First-principles data

compound  system  functional  remark  atoms-in-molecules (AIM) charge of the reacting Al atom at the transition state [e]  atoms-in-molecules (AIM) charge of the reacting O atom at the transition state [e]  atoms-in-molecules (AIM) charge of the reacting Hf atom at the transition state [e]  atoms-in-molecules (AIM) charge of the reacting N atom at the transition state [e]
a-Al$_{2}$O$_{3}$ slab with 7.2 surface OH per nm²  reaction [C5H7O2]* + Hf(NMe2)4 → NMe2* + [C5H7O2]Hf(NMe2)3* (Hf(NMe2)4 = tetrakis(dimethylamido)hafnium) at a full inhibitor layer of acetylacetone (enol) (bound by Hacac + OH* → C5H7O2* + H2O; 3.6 per nm²), less one molecule per cell,, surface cell area 1.11 nm²  r2SCAN+rVV10  an unconfirmed saddle; one patch of a glass that a learned potential made; the slab has a lower form  2.59  -1.34  2.42  -1.26